Calculated properties

PBEsol on r²SCAN geometries gives a single interstitial Y atom in a-TaB2 (initially placed in the largest voids and relaxed, averaged over sites) (remark: the same calculation in r2SCAN missed its lab check; a learned potential made the glass; single hops understate the barrier to diffusion) a lowest barrier for a single hop of 3.72 eV and an insertion energy at the transition state of the easiest hop, with respect to bulk Y of 4.20 eV.
r²SCAN gives a single interstitial Pt atom in a-Hf41Si11N48 (initially placed in the largest voids and relaxed, averaged over sites) (remark: this method missed its lab check; a learned potential made the glass; single hops understate the barrier to diffusion) a lowest barrier for a single hop of 1.43 eV and an insertion energy at the transition state of the easiest hop, with respect to bulk Pt of 0.44 eV.
RPBE on r²SCAN geometries gives an extra Li atom in amorphous Ta4N (relaxed from the largest voids, mean over sites) (remark: the same calculation in r2SCAN missed its lab check; a learned potential made the glass; other atoms move most in some hops; single hops understate the barrier to diffusion) a lowest barrier for a single hop of 1.77 eV and an insertion energy at the transition state of the easiest hop, with respect to bulk Li of 2.15 eV.
r²SCAN predicts that a single interstitial Li atom in a-ZrB2 (initially placed in the largest voids and relaxed, averaged over sites) (remark: this method missed its lab check; a learned potential made the glass; single hops understate the barrier to diffusion) has a lowest barrier for a single hop of 1.78 eV and an insertion energy at the transition state of the easiest hop, with respect to bulk Li of 2.09 eV.
r²SCAN gives a single interstitial B atom in a-Ta50C25N25 (initially placed in the largest voids and relaxed, averaged over sites) (remark: this method missed its lab check; a learned potential made the glass; single hops understate the barrier to diffusion) a lowest barrier for a single hop of 1.08 eV and an insertion energy at the transition state of the easiest hop, with respect to bulk B of 1.11 eV.
PBEsol on r²SCAN geometries predicts that a single interstitial Ta atom in a-ZrB2 (initially placed in the largest voids and relaxed, averaged over sites) (remark: the same calculation in r2SCAN missed its lab check; a learned potential made the glass; other atoms move most in some hops; single hops understate the barrier to diffusion) has a lowest barrier for a single hop of 2.75 eV and an insertion energy at the transition state of the easiest hop, with respect to bulk Ta of 3.02 eV.
r²SCAN predicts that a single interstitial Ag atom in a-Ru46W28N26 (initially placed in the largest voids and relaxed, averaged over sites) (remark: this method missed its lab check; a learned potential made the glass; the glass settled further at some sites; single hops understate the barrier to diffusion) has a lowest barrier for a single hop of 2.03 eV and an insertion energy at the transition state of the easiest hop, with respect to bulk Ag of 3.25 eV.
RPBE on r²SCAN geometries gives a single interstitial Pt atom in a-W2C (initially placed in the largest voids and relaxed, averaged over sites) (remark: the same calculation in r2SCAN missed its lab check; a learned potential made the glass; single hops understate the barrier to diffusion) a lowest barrier for a single hop of 2.36 eV.
r²SCAN gives an extra Na atom in amorphous Ru50Zr50 (relaxed from the largest voids, mean over sites) (remark: this method missed its lab check; a learned potential made the glass; single hops understate the barrier to diffusion) a lowest barrier for a single hop of 1.42 eV.
PBEsol on r²SCAN geometries gives an V atom dissolved interstitially in amorphous Ti38B25N37 (initially placed in the largest voids and relaxed, averaged over sites) (remark: the same calculation in r2SCAN missed its lab check; a learned potential made the glass; the glass settled further at some sites; single hops understate the barrier to diffusion) a lowest barrier for a single hop of 2.16 eV and an insertion energy at the transition state of the easiest hop, with respect to bulk V of 1.17 eV.
r²SCAN gives a single interstitial La atom in a-Ta2N (initially placed in the largest voids and relaxed, averaged over sites) (remark: this method missed its lab check; a learned potential made the glass; other atoms move most in some hops; single hops understate the barrier to diffusion) a lowest barrier for a single hop of 2.06 eV.
r²SCAN predicts that an V atom dissolved interstitially in amorphous Ru70Ta30 (initially placed in the largest voids and relaxed, averaged over sites) (remark: this method missed its lab check; a learned potential made the glass; some hops end in hardly any well; single hops understate the barrier to diffusion) has a lowest barrier for a single hop of 1.57 eV.
r²SCAN predicts that a single interstitial Ta atom in a-Hf41Si11N48 (initially placed in the largest voids and relaxed, averaged over sites) (remark: this method missed its lab check; a learned potential made the glass; other atoms move most in some hops; single hops understate the barrier to diffusion) has a lowest barrier for a single hop of 1.45 eV and an insertion energy at the transition state of the easiest hop, with respect to bulk Ta of 2.37 eV.
PBEsol on r²SCAN geometries predicts that a single interstitial K atom in a-Pd80Si20 (initially placed in the largest voids and relaxed, averaged over sites) (remark: the same calculation in r2SCAN missed its lab check; a learned potential made the glass; single hops understate the barrier to diffusion) has a lowest barrier for a single hop of 1.31 eV.
r²SCAN gives an extra Sb atom in amorphous Ni50Ta50 (relaxed from the largest voids, mean over sites) (remark: this method missed its lab check; a learned potential made the glass; other atoms move most in some hops; single hops understate the barrier to diffusion) a lowest barrier for a single hop of 1.90 eV.
r²SCAN gives an extra Y atom in amorphous W39Si23N38 (relaxed from the largest voids, mean over sites) (remark: this method missed its lab check; a learned potential made the glass; a lower path may be missing; the glass settled further at some sites; single hops understate the barrier to diffusion) a lowest barrier for a single hop of 2.69 eV.
r²SCAN gives a single interstitial Hf atom in a-Pd80Si20 (initially placed in the largest voids and relaxed, averaged over sites) (remark: this method missed its lab check; a learned potential made the glass; other atoms move most in some hops; single hops understate the barrier to diffusion) a lowest barrier for a single hop of 0.99 eV.
PBEsol on r²SCAN geometries predicts that a single interstitial Au atom in a-Ir45Ta55 (initially placed in the largest voids and relaxed, averaged over sites) (remark: the same calculation in r2SCAN missed its lab check; a learned potential made the glass; single hops understate the barrier to diffusion) has a lowest barrier for a single hop of 1.75 eV.
RPBE on r²SCAN geometries gives a single interstitial In atom in a-NbN (initially placed in the largest voids and relaxed, averaged over sites) (remark: the same calculation in r2SCAN missed its lab check; a learned potential made the glass; other atoms move most in some hops; the glass settled further at some sites; single hops understate the barrier to diffusion) a lowest barrier for a single hop of 1.78 eV.
RPBE on r²SCAN geometries gives a single interstitial Ta atom in a-Ti35Al15N50 (initially placed in the largest voids and relaxed, averaged over sites) (remark: the same calculation in r2SCAN missed its lab check; a learned potential made the glass; single hops understate the barrier to diffusion) a lowest barrier for a single hop of 1.97 eV and an insertion energy at the transition state of the easiest hop, with respect to bulk Ta of 2.41 eV.
RPBE on r²SCAN geometries gives a single interstitial Ti atom in a-W64B20N16 (initially placed in the largest voids and relaxed, averaged over sites) (remark: the same calculation in r2SCAN missed its lab check; a learned potential made the glass; the glass settled further at some sites; some hops don't start from their lowest state; single hops understate the barrier to diffusion) a lowest barrier for a single hop of 2.06 eV and an insertion energy at the transition state of the easiest hop, with respect to bulk Ti of 1.27 eV.
r²SCAN predicts that an extra Ga atom in amorphous Ta50C25N25 (relaxed from the largest voids, mean over sites) (remark: this method missed its lab check; a learned potential made the glass; the glass settled further at some sites; single hops understate the barrier to diffusion) has a lowest barrier for a single hop of 2.29 eV and an insertion energy at the transition state of the easiest hop, with respect to bulk Ga of 3.14 eV.
RPBE on r²SCAN geometries predicts that an extra Li atom in amorphous Ta50N32O18 (relaxed from the largest voids, mean over sites) (remark: the same calculation in r2SCAN missed its lab check; a learned potential made the glass; the glass settled further at some sites; single hops understate the barrier to diffusion) has a lowest barrier for a single hop of 1.34 eV and an insertion energy at the transition state of the easiest hop, with respect to bulk Li of 0.26 eV.
RPBE on r²SCAN geometries gives a single interstitial Pd atom in a-Pd80Si20 (initially placed in the largest voids and relaxed, averaged over sites) (remark: the same calculation in r2SCAN missed its lab check; a learned potential made the glass; some hops end in hardly any well; single hops understate the barrier to diffusion) a lowest barrier for a single hop of 0.86 eV.
PBEsol on r²SCAN geometries predicts that a single interstitial Sb atom in a-Ru50Ti50 (initially placed in the largest voids and relaxed, averaged over sites) (remark: the same calculation in r2SCAN missed its lab check; a learned potential made the glass; single hops understate the barrier to diffusion) has a lowest barrier for a single hop of 0.93 eV.
RPBE on r²SCAN geometries gives a single interstitial Nb atom in a-TiSi (initially placed in the largest voids and relaxed, averaged over sites) (remark: the same calculation in r2SCAN missed its lab check; a learned potential made the glass; single hops understate the barrier to diffusion) a lowest barrier for a single hop of 1.25 eV and an insertion energy at the transition state of the easiest hop, with respect to bulk Nb of 1.23 eV.
PBEsol on r²SCAN geometries gives a single interstitial Au atom in a-WSi2 (initially placed in the largest voids and relaxed, averaged over sites) (remark: the same calculation in r2SCAN missed its lab check; a learned potential made the glass; other atoms move most in some hops; single hops understate the barrier to diffusion) a lowest barrier for a single hop of 1.25 eV and an insertion energy at the transition state of the easiest hop, with respect to bulk Au of 1.51 eV.
r²SCAN gives an extra Re atom in amorphous Ru72B28 (relaxed from the largest voids, mean over sites) (remark: this method missed its lab check; a learned potential made the glass; single hops understate the barrier to diffusion) a lowest barrier for a single hop of 1.81 eV.
RPBE on r²SCAN geometries predicts that a single interstitial Na atom in a-Hf41Si11N48 (initially placed in the largest voids and relaxed, averaged over sites) (remark: the same calculation in r2SCAN missed its lab check; a learned potential made the glass; other atoms move most in some hops; single hops understate the barrier to diffusion) has a lowest barrier for a single hop of 0.99 eV and an insertion energy at the transition state of the easiest hop, with respect to bulk Na of 1.74 eV.
RPBE on r²SCAN geometries predicts that a single interstitial In atom in a-MoN (initially placed in the largest voids and relaxed, averaged over sites) (remark: the same calculation in r2SCAN missed its lab check; a learned potential made the glass; some hops end in hardly any well; other atoms move most in some hops; single hops understate the barrier to diffusion) has a lowest barrier for a single hop of 1.67 eV and an insertion energy at the transition state of the easiest hop, with respect to bulk In of 3.35 eV.
RPBE on r²SCAN geometries gives an extra Ti atom in amorphous Ta40W35Si25 (relaxed from the largest voids, mean over sites) (remark: the same calculation in r2SCAN missed its lab check; a learned potential made the glass; other atoms move most in some hops; the glass settled further at some sites; single hops understate the barrier to diffusion) a lowest barrier for a single hop of 1.09 eV and an insertion energy at the transition state of the easiest hop, with respect to bulk Ti of 1.80 eV.
RPBE on r²SCAN geometries gives a single interstitial W atom in a-Ta39Al14N47 (initially placed in the largest voids and relaxed, averaged over sites) (remark: the same calculation in r2SCAN missed its lab check; a learned potential made the glass; single hops understate the barrier to diffusion) a lowest barrier for a single hop of 1.27 eV and an insertion energy at the transition state of the easiest hop, with respect to bulk W of 3.60 eV.